Computed values

HSE06+BSE gives CdGeO₆Te (space group P3̄1c) a refractive index at 589 nm with excitons of 1.985.